compound  case  functional  remark  result
protolysis reaction NbF$_5$(g) + CH$_3$C(O)OH(g) → Nb(CH$_3$C(O)O)F$_4$(g) + HF(g)  -  CCSD(T)//ωB97X-D3(BJ)  the same calculation in ωB97M-V missed its lab check on activation energies; its basis overbinds saddles with such heavy atoms, so the barrier is probably too low  activation enthalpy at 298 K (from separated reactants, singlet path) -18.2 kJ/mol
gas-phase reaction Hf(CH3)2Cp2 + Si(OH)3(Si(OH)3) → Hf(Si(OH)3)(CH3)2Cp + Si(OH)3(cyclo[CHCHCHCHCH])  second reactant: a molecular model of an oxygen vacancy, which is an Si-Si bond; surface modeled: silica  r2SCAN-D4//ωB97X-D3(BJ)  not checked against measurements; the saddle lies below the separated products; another of the model's groups binds in the highest saddle, which may lie too low; part of the path wasn't followed, so the barrier may be higher; a far lower saddle may exist  activation enthalpy at 298 K (from separated reactants, singlet path) 115.4 kJ/mol
gas-phase abstraction Cu(P(CH3)3)(acac) + Cl → Cu(CH3C(O)CHC(CH2)O)(P(CH3)3) + HCl  acac: acetylacetonate  PBE0-D3(BJ)//ωB97X-D3(BJ)  the same calculation in ωB97M-V missed its lab check on activation energies; the saddle lies below the separated products  activation enthalpy at 298 K (from separated reactants, doublet path) -48.3 kJ/mol
gas-phase reaction of RhCl3 with H2O giving the oxidative-addition product RhH(OH)Cl3  -  r2SCAN-D4//ωB97X-D3(BJ)  the same calculation in ωB97M-V missed its lab check on activation energies; a ground state's spin is unsure  activation enthalpy at 298 K (from separated reactants, triplet path) 51.2 kJ/mol
the gas-phase protolysis TaH3Cp2 + PH3 → TaH3(PH2)Cp + CpH  -  PBE0-D3(BJ)//ωB97X-D3(BJ)  the same calculation in ωB97M-V missed its lab check on activation energies  activation enthalpy at 298 K (from separated reactants, singlet path) 206.4 kJ/mol
the gas-phase reaction Al(CH3CH(CH3)O)(CH3)2 + SiCl(OSiH3)3 → Al(CH3CH(CH3)O)(CH3)Cl + Si(CH3)(OSiH3)3  second reactant: a molecular model of a chloride; surface modeled: silica  PBE0-D3(BJ)//ωB97X-D3(BJ)  not checked against measurements; another of the model's groups binds in the highest saddle, which may lie too low  activation enthalpy at 298 K (from separated reactants, singlet path) 39.4 kJ/mol
gas-phase abstraction from Al(C$_2$H$_5$)$_3$ by CF$_3$ to form Al(C$_2$H$_4$)(C$_2$H$_5$)$_2$ and CHF$_3$  -  r2SCAN-D4//ωB97X-D3(BJ)  the same calculation in ωB97M-V missed its lab check on activation energies  activation enthalpy at 298 K (from separated reactants, doublet path) -6.6 kJ/mol
the gas-phase abstraction Ru(acac)2(CO)2 + CH3 → Ru(CH3C(O)CHC(CH2)O)(acac)(CO)2 + CH4  acac: acetylacetonate  r2SCAN-D4//ωB97X-D3(BJ)  the same calculation in ωB97M-V missed its lab check on activation energies  activation enthalpy at 298 K (from separated reactants, doublet path) 19.6 kJ/mol
oxidative addition reaction Mo(CH$_2$CHCHCH$_2$)$_2$ + SiH$_2$Cl$_2$ → Mo(CH$_2$CHCHCH$_2$)$_2$(SiH$_2$Cl)Cl in the gas phase  -  PW6B95-D3(BJ)//ωB97X-D3(BJ)  the same calculation in ωB97M-V missed its lab check on activation energies; a lower saddle may exist  activation enthalpy at 298 K (from separated reactants, triplet path) -12.9 kJ/mol
protonolysis reaction SiH$_2$I$_2$(g) + H$_2$O$_2$(g) → SiH$_2$IOOH(g) + HI(g)  -  CCSD(T)//ωB97X-D3(BJ)  the same calculation in ωB97M-V missed its lab check on activation energies; part of the path wasn't followed, so the barrier may be higher; its basis overbinds saddles with such heavy atoms, so the barrier is probably too low  activation enthalpy at 298 K (from separated reactants, singlet path) 56.4 kJ/mol
vapor-phase ligand metathesis of AlF$_3$ with SiCl(CH$_3$)$_3$ giving AlClF$_2$ and SiF(CH$_3$)$_3$  -  PW6B95-D3(BJ)//ωB97X-D3(BJ)  not checked against measurements; the saddle lies below the separated products  activation enthalpy at 298 K (from separated reactants, singlet path) -28.5 kJ/mol
vapor-phase ligand metathesis of ZrHCl$_3$ with SiH$_4$ giving ZrH$_2$Cl$_2$ and SiH$_3$Cl  -  PBE0-D3(BJ)//ωB97X-D3(BJ)  not checked against measurements; the saddle lies below the separated products  activation enthalpy at 298 K (from separated reactants, singlet path) 84.7 kJ/mol
protonolysis reaction Ta(CH$_3$)$_3$ClF(g) + HF(g) → Ta(CH$_3$)$_3$F$_2$(g) + HCl(g)  -  PBE0-D3(BJ)//ωB97X-D3(BJ)  the same calculation in ωB97M-V missed its lab check on activation energies  activation enthalpy at 298 K (from separated reactants, singlet path) 16.9 kJ/mol
gas-phase reaction MoO2(acac)2 + cyclo[NHSiH2NHSiH2] → MoO(cyclo[NSiH2NHSiH2])(acac)2(OH)  second reactant: a molecular model of a silazane ring of two Si; surface modeled: silicon nitride; acac: acetylacetonate  ωB97M-V//ωB97X-D3(BJ)  not checked against measurements; a structure keeps a stray imaginary mode  activation enthalpy at 298 K (from separated reactants, singlet path) 124.0 kJ/mol
oxidative addition reaction RhH(CO)$_3$ + CH$_3$OH → RhH$_2$(CH$_3$O)(CO)$_3$ in the gas phase  -  PBE0-D3(BJ)//ωB97X-D3(BJ)  the same calculation in ωB97M-V missed its lab check on activation energies  activation enthalpy at 298 K (from separated reactants, singlet path) 153.5 kJ/mol
silylation channel of the gas-phase MoO$_2$I$_2$ + SiHCl$_3$ reaction leading to MoO$_2$(SiCl$_3$)I + HI  -  r2SCAN-D4//ωB97X-D3(BJ)  not checked against measurements  activation enthalpy at 298 K (from separated reactants, singlet path) 163.2 kJ/mol
the gas-phase protolysis SiH2(CH3)(N(CH3)2) + H2 → SiH3N(CH3)2 + CH4  -  ωB97M-V//ωB97X-D3(BJ)  this method missed its lab check on activation energies  activation enthalpy at 298 K (from separated reactants, singlet path) 272.6 kJ/mol
gas-phase reaction of IrCl3 with (CH3)3CNH2 to form Ir((CH3)3CNH)Cl2 by proton transfer and HCl elimination  -  ωB97M-V//ωB97X-D3(BJ)  this method missed its lab check on activation energies; strong spin-orbit coupling is left out  activation enthalpy at 298 K (from separated reactants, singlet path) -18.5 kJ/mol
gas-phase ligand exchange InF3 + Si(CH3)3(N(CH3)2) → In(N(CH3)2)F2 + SiF(CH3)3  -  PBE0-D3(BJ)//ωB97X-D3(BJ)  not checked against measurements  activation enthalpy at 298 K (from separated reactants, singlet path) -58.4 kJ/mol
protonolysis reaction WOF$_3$I(g) + HI(g) → WOF$_2$I$_2$(g) + HF(g)  -  r2SCAN-D4//ωB97X-D3(BJ)  the same calculation in ωB97M-V missed its lab check on activation energies  activation enthalpy at 298 K (from separated reactants, singlet path) 40.5 kJ/mol
the gas-phase protolysis GeH3OCH3 + CH3OH → GeH2(OCH3)2 + H2  -  PBE0-D3(BJ)//ωB97X-D3(BJ)  the same calculation in ωB97M-V missed its lab check on activation energies  activation enthalpy at 298 K (from separated reactants, singlet path) 130.3 kJ/mol
oxidative addition reaction CoCl$_2$ + H$_2$O → CoH(OH)Cl$_2$ in the gas phase  -  CCSD(T)//ωB97X-D3(BJ)  the same calculation in ωB97M-V missed its lab check on activation energies; a large T1 diagnostic; its basis overbinds saddles with such heavy atoms, so the barrier is probably too low  activation enthalpy at 298 K (from separated reactants, doublet path) 222.3 kJ/mol
the gas-phase oxidative addition Rh(C2H4)2(acac) + Si2H6 → Rh(C2H4)2(SiH3)2(acac)  acac: acetylacetonate  ωB97M-V//ωB97X-D3(BJ)  this method missed its lab check on activation energies  activation enthalpy at 298 K (from separated reactants, singlet path) 50.1 kJ/mol
protonolysis reaction Pt(CH$_3$)I(CO)$_2$(g) + HI(g) → PtI$_2$(CO)$_2$(g) + CH$_4$(g)  -  PW6B95-D3(BJ)//ωB97X-D3(BJ)  the same calculation in ωB97M-V missed its lab check on activation energies  activation enthalpy at 298 K (from separated reactants, singlet path) 86.8 kJ/mol
gas-phase abstraction Rh(C2H4)2(acac) + NH2 → Rh(CH3C(O)CHC(CH2)O)(C2H4)2 + NH3  acac: acetylacetonate  ωB97M-V//ωB97X-D3(BJ)  this method missed its lab check on activation energies  activation enthalpy at 298 K (from separated reactants, doublet path) 27.8 kJ/mol
the gas-phase ligand exchange GeCl4 + Ga(CH3)3 → GeCl3CH3 + Ga(CH3)2Cl  -  PBE0-D3(BJ)//ωB97X-D3(BJ)  not checked against measurements  activation enthalpy at 298 K (from separated reactants, singlet path) 67.7 kJ/mol
gas-phase abstraction from Ta(CH$_3$)$_3$Cl$_2$ by CF$_3$ to form Ta(CH$_2$)(CH$_3$)$_2$Cl$_2$ and CHF$_3$  -  r2SCAN-D4//ωB97X-D3(BJ)  the same calculation in ωB97M-V missed its lab check on activation energies  activation enthalpy at 298 K (from separated reactants, doublet path) 11.7 kJ/mol
protonolysis reaction GeCl$_3$OCH$_3$(g) + CH$_3$OH(g) → GeCl$_2$(OCH$_3$)$_2$(g) + HCl(g)  -  PBE0-D3(BJ)//ωB97X-D3(BJ)  the same calculation in ωB97M-V missed its lab check on activation energies  activation enthalpy at 298 K (from separated reactants, singlet path) 54.0 kJ/mol
gas-phase protolysis Ru(Me-amd)2(CO)2 + N2H4 → Ru(Me-amd)(NH2NH)(CO)2 + HMe-amd  HMe-amd: N,N'-dimethylacetamidine, Me-amd: N,N'-dimethylacetamidinate  PW6B95-D3(BJ)//ωB97X-D3(BJ)  the same calculation in ωB97M-V missed its lab check on activation energies; the saddle lies below the separated products  activation enthalpy at 298 K (from separated reactants, singlet path) -14.7 kJ/mol
gas-phase protolysis Ti(CH3)(NH2)Cp2 + NH3 → Ti(NH2)2Cp2 + CH4  -  PBE0-D3(BJ)//ωB97X-D3(BJ)  the same calculation in ωB97M-V missed its lab check on activation energies  activation enthalpy at 298 K (from separated reactants, singlet path) 138.9 kJ/mol
silylation channel of the gas-phase ZnCl$_2$ + Si$_2$Cl$_6$ reaction leading to Zn(SiCl$_3$)Cl + SiCl$_4$  -  PW6B95-D3(BJ)//ωB97X-D3(BJ)  not checked against measurements  activation enthalpy at 298 K (from separated reactants, singlet path) 130.0 kJ/mol
gas-phase acac-for-silyl exchange Cu(acac)2 + SiH$_2$Cl$_2$ → Cu(SiHCl$_2$)(acac) + Hacac  Hacac: acetylacetone (enol), acac: acetylacetonate  PW6B95-D3(BJ)//ωB97X-D3(BJ)  not checked against measurements  activation enthalpy at 298 K (from separated reactants, doublet path) 133.9 kJ/mol